Calculated properties

Crystal	Space group	Case	Method	Remark	Result
4H-SiC	#186	Cl_C, 4H polytype, hexagonal (h) C site, charge +3, no free-carrier scattering, averaged over directions	r2SCAN + T-matrix and Boltzmann transport	this method missed its lab check on dopants that give free carriers; the defect's scattering is probably a little low	threshold defect concentration (lowering the lattice thermal conductivity at 300 K by 10%) 6.1e+18 cm⁻³; threshold defect concentration (lowering the lattice thermal conductivity at 300 K by 50%) 1.2e+20 cm⁻³
sapphire (Al₂O₃)	-	Hᵢ, charge -1, no free-carrier scattering, averaged over directions	r2SCAN + T-matrix and Boltzmann transport	this method missed its lab check on dopants that give free carriers; the defect's scattering is probably a little low	threshold defect concentration (lowering the lattice thermal conductivity at 300 K by 10%) 6.2e+19 cm⁻³
zinc-blende AlAs	-	Ga_Al, neutral	PBEsol (partly with r2SCAN force constants) + T-matrix and Boltzmann transport	the same calculation in r2SCAN missed its lab check	threshold defect concentration (lowering the lattice thermal conductivity at 300 K by 10%) 2.1e+19 cm⁻³; threshold defect concentration (lowering the lattice thermal conductivity at 300 K by 50%) 3.1e+20 cm⁻³
C	#227	Te_C, charge -1, 1 unpaired electron, Te relaxed off the site, no free-carrier scattering	HSE06 (partly with r2SCAN force constants) + T-matrix and Boltzmann transport	the same calculation in r2SCAN missed its lab check on dopants that give free carriers; leaves out scattering by the defect's spin or reorientation; from a small supercell, whose images affect the defect strongly	threshold defect concentration (lowering the lattice thermal conductivity at 300 K by 10%) 6.1e+17 cm⁻³; threshold defect concentration (lowering the lattice thermal conductivity at 300 K by 50%) 8.8e+18 cm⁻³
ZnInGaO₄	#160	P_Ga, ordered model, charge +2, no free-carrier scattering, averaged over directions	r2SCAN + T-matrix and Boltzmann transport	this method missed its lab check on dopants that give free carriers; the defect's scattering is probably a little low; the real, disordered material conducts heat much less well	threshold defect concentration (lowering the lattice thermal conductivity at 300 K by 10%) 6e+19 cm⁻³
ZB InP	-	Fᵢ, charge -1, no free-carrier scattering	HSE06 (partly with r2SCAN force constants) + T-matrix and Boltzmann transport	the same calculation in r2SCAN missed its lab check on dopants that give free carriers; the defect's scattering is probably a little low	threshold defect concentration (lowering the lattice thermal conductivity at 300 K by 10%) 9.2e+18 cm⁻³; threshold defect concentration (lowering the lattice thermal conductivity at 300 K by 50%) 1.3e+20 cm⁻³
wurtzite GaN	-	Mn_Ga, neutral, 4 unpaired electrons, averaged over directions	PBEsol (partly with r2SCAN force constants) + T-matrix and Boltzmann transport	the same calculation in r2SCAN missed its lab check; leaves out scattering by the defect's spin or reorientation; from a small supercell, whose images affect the defect strongly; sensitive to a small gap between the defect's levels	threshold defect concentration (lowering the lattice thermal conductivity at 300 K by 10%) 1.3e+19 cm⁻³; threshold defect concentration (lowering the lattice thermal conductivity at 300 K by 50%) 1.6e+20 cm⁻³
zinc-blende GaAs	-	N_As, neutral	HSE06 (partly with r2SCAN force constants) + T-matrix and Boltzmann transport	the same calculation in r2SCAN missed its lab check	threshold defect concentration (lowering the lattice thermal conductivity at 300 K by 10%) 2.4e+19 cm⁻³; threshold defect concentration (lowering the lattice thermal conductivity at 300 K by 50%) 4.5e+20 cm⁻³
monoclinic Ga₂O₃	-	Co_Ga, octahedral Ga site, neutral, averaged over directions	HSE06 (partly with r2SCAN force constants) + T-matrix and Boltzmann transport	the same calculation in r2SCAN missed its lab check	threshold defect concentration (lowering the lattice thermal conductivity at 300 K by 10%) 3.5e+20 cm⁻³
diamond cubic Si	#227	C_Si, neutral	PBEsol (partly with r2SCAN force constants) + T-matrix and Boltzmann transport	the same calculation in r2SCAN missed its lab check	threshold defect concentration (lowering the lattice thermal conductivity at 300 K by 10%) 2.6e+19 cm⁻³; threshold defect concentration (lowering the lattice thermal conductivity at 300 K by 50%) 6.1e+20 cm⁻³
zinc-blende GaP	-	As_Ga, neutral	PBEsol (partly with r2SCAN force constants) + T-matrix and Boltzmann transport	the same calculation in r2SCAN missed its lab check; from a small supercell, whose images affect the defect strongly; the force constants are rough	threshold defect concentration (lowering the lattice thermal conductivity at 300 K by 10%) 5.6e+17 cm⁻³; threshold defect concentration (lowering the lattice thermal conductivity at 300 K by 50%) 1.5e+19 cm⁻³
monoclinic ZrO₂	-	Zn_Zr, charge -2, no free-carrier scattering, averaged over directions	HSE06 (partly with r2SCAN force constants) + T-matrix and Boltzmann transport	the same calculation in r2SCAN missed its lab check on dopants that give free carriers; the defect's scattering is probably a little low; the host's anharmonic force constants fit less well than usual	threshold defect concentration (lowering the lattice thermal conductivity at 300 K by 10%) 3.6e+19 cm⁻³; threshold defect concentration (lowering the lattice thermal conductivity at 300 K by 50%) 6.3e+20 cm⁻³